Crystal; System; Functional; Remark; Insertion energy of the intact molecule from the gas phase to a site beside the bond in the empty glass [eV]
BPSG oxide with atomic ratios B/Si = 3/14 and P/Si = 2/14 (simulation cell Si₂₈B₆P₄O₇₅); reaction B-O + H2 → B-H + H-O of one molecule with one B-O bond, at one 1.35 Å bond of the attacked BO3 unit, selected for low transition-state energy, the leaving O bridging 1 B and 1 Si at an angle of 134°; PBE0-D3(BJ) on r²SCAN+rVV10 geometries; "not checked against measurements; the glass is a bond-switching model"; 0.14